Al4Se3Te2 (C2/m)
functional: r²SCAN+rVV10
formation energy from the elements: -0.6 eV atom⁻¹

barium indium oxide Ba3In4O9 (R32)
functional: r²SCAN0
formation energy from the elements: -2.2 eV atom⁻¹

scandium aluminum nitride Sc6Al2N (Fm-3m)
functional: r2SCAN meta-GGA
formation energy from the elements: -0.7 eV atom⁻¹

Sr2SnO4 (Pbam)
functional: r2SCAN meta-GGA
formation energy from the elements: -2.6 eV atom⁻¹

Y2B3C2 (Cmmm)
functional: optB86b-vdW
formation energy from the elements: -0.6 eV atom⁻¹

Cu2GeTe3 (Imm2)
functional: r2SCAN meta-GGA
formation energy from the elements: -0.1 eV atom⁻¹
measured: Cu2GeTe3 (phase not stated): formation enthalpy -92 kJ/mol (298 K, EMF)

tantalum telluride Ta2Te3 (C2/m)
functional: vdW-DF-cx
formation energy from the elements: -0.3 eV atom⁻¹

Ca(VO)2(PO4)2 (Fdd2)
functional: r²SCAN+U
formation energy from the elements: -2.7 eV atom⁻¹